Q: What does DD-r2SCAN give for interstitial Mo in monoclinic HfO2 in P21/c (net spin 1 μB at charge +3 and 2 μB at charge +2, in a metastable form at charge +3) (remark: the host also self-traps holes; such barriers missed their lab check, and real ones can be far lower)?
A: The classical capture barrier from the configuration-coordinate curves (hole capture at charge +2) is 1.03 eV and the Marcus capture barrier (hole capture at charge +2) is 0.96 eV.

Q: What does HISS give for tin on the indium site paired with an oxygen-site vacancy in monoclinic IGZO in P2/m (cation-ordered cell, In site with 6 O neighbours (mean In–O 2.19 Å), O site with 1 Ga + 3 In neighbours (mean 2.15 Å), total moment 0 μB at q = +3 and 1 μB at q = +2, metastable configuration at q = +2) (remark: one charge is never the lowest (negative U); the pair isn't bound at some charges; one vibration describes it poorly; from an extrapolated curve; such barriers missed their lab check, and real ones can be far lower)?
A: The classical capture barrier from the configuration-coordinate curves (electron capture at charge +3) is 0.02 eV, the Marcus capture barrier (electron capture at charge +3) is 0.02 eV and the Marcus capture barrier (hole capture at charge +2) is 0.79 eV.

Task: estimate the DFT-r2SCAN result for interstitial Pt in 4H-SiC in P63mc (net spin 0 μB at charge 0 and 1 μB at charge -1) (remark: such barriers missed their lab check, and real ones can be far lower).
Answer: classical capture barrier from the configuration-coordinate curves (electron capture at charge 0) 0.06 eV

Q: What does HISS give for Cr on Zr's site in monoclinic ZrO2 in P21/c (net spin 3 μB at charge -1 and 4 μB at charge -2) (remark: one vibration describes it poorly; such barriers missed their lab check, and real ones can be far lower)?
A: The classical capture barrier from the configuration-coordinate curves (electron capture at charge -1) is 0.01 eV and the Marcus capture barrier (electron capture at charge -1) is 0.03 eV.

Q: What does DFT-r2SCAN give for Si on N's site next to a vacancy of N in beta-Si3N4 in P63/m (on the N site with 3 Si neighbours at a mean 1.73 Å and the N site with 3 Si neighbours at a mean 1.74 Å, net spin 0 μB at charge +2 and 1 μB at charge +1, in a metastable form at charge +2) (remark: from an extrapolated curve; such barriers missed their lab check, and real ones can be far lower)?
A: The classical capture barrier from the configuration-coordinate curves (electron capture at charge +2) is 2.15 eV.

Task: estimate the DD-r2SCAN result for carbon at an interstitial site paired with oxygen at an interstitial site in diamond cubic silicon (spin-polarized, total moment 1 μB at charge state +1 and 0 μB at charge state 0) (remark: such barriers missed their lab check, and real ones can be far lower).
Answer: classical capture barrier from the configuration-coordinate curves (electron capture at charge +1) 1.31 eV, Marcus capture barrier (electron capture at charge +1) 1.15 eV, classical capture barrier from the configuration-coordinate curves (hole capture at charge 0) 0.26 eV and Marcus capture barrier (hole capture at charge 0) 0.21 eV

Q: What does DFT-HSE06 give for an oxygen-site vacancy paired with an oxygen-site vacancy in monoclinic gallium(III) oxide (3-fold Ga-coordinated O site (mean distance 1.91 Å) and 3-fold Ga-coordinated O site (mean distance 1.87 Å), total magnetic moment 1 μB for q = +1 and 0 μB for q = 0, metastable configuration for q = 0) (remark: one charge is never the lowest (negative U); such barriers missed their lab check, and real ones can be far lower)?
A: The classical capture barrier from the configuration-coordinate curves (electron capture at charge +1) is 0.01 eV and the Marcus capture barrier (electron capture at charge +1) is 0.01 eV.

Task: estimate the DFT-HSE06 result for indium on the gallium site paired with a nitrogen-site vacancy in alpha-gallium(III) nitride (spin-polarized, total moment 1 μB at charge state +2 and 0 μB at charge state +1) (remark: such barriers missed their lab check, and real ones can be far lower).
Answer: classical capture barrier from the configuration-coordinate curves (electron capture at charge +2) 1.52 eV, Marcus capture barrier (electron capture at charge +2) 1.95 eV, classical capture barrier from the configuration-coordinate curves (hole capture at charge +1) 0.14 eV and Marcus capture barrier (hole capture at charge +1) 0.14 eV

Task: estimate the DD-r2SCAN result for boron on the silicon site in alpha-quartz silicon dioxide in P3221 (spin-polarized, total moment 1 μB at charge state 0 and 0 μB at charge state -1) (remark: one vibration describes it poorly; the carrier changes its orbital on the way; from an extrapolated curve; such barriers missed their lab check, and real ones can be far lower).
Answer: classical capture barrier from the configuration-coordinate curves (hole capture at charge -1) 1.22 eV

Q: What does DFT-r2SCAN give for Sb on Al's site in α-Al2O3 in R-3c (net spin 1 μB at charge +1 and 0 μB at charge 0) (remark: one charge is never the lowest (negative U); such barriers missed their lab check, and real ones can be far lower)?
A: The classical capture barrier from the configuration-coordinate curves (electron capture at charge +1) is 0.90 eV, the Marcus capture barrier (electron capture at charge +1) is 1.00 eV, the classical capture barrier from the configuration-coordinate curves (hole capture at charge 0) is 0.89 eV and the Marcus capture barrier (hole capture at charge 0) is 0.62 eV.

Q: What does DFT-HSE06 give for nickel on the gallium site in ZB gallium(III) arsenide (spin-polarized, total moment 2 μB at charge state -1 and 1 μB at charge state -2) (remark: from an extrapolated curve; such barriers missed their lab check, and real ones can be far lower)?
A: The classical capture barrier from the configuration-coordinate curves (hole capture at charge -2) is 2.09 eV.

Task: estimate the DD-r2SCAN result for P on Si's site in HfSiO4 in I41/amd (net spin 1 μB at charge -2 and 0 μB at charge -3) (remark: one charge is never the lowest (negative U); it has rearranged away from the named sites; one vibration describes it poorly; such barriers missed their lab check, and real ones can be far lower).
Answer: classical capture barrier from the configuration-coordinate curves (electron capture at charge -2) 0.07 eV, Marcus capture barrier (electron capture at charge -2) 0.01 eV and Marcus capture barrier (hole capture at charge -3) 2.24 eV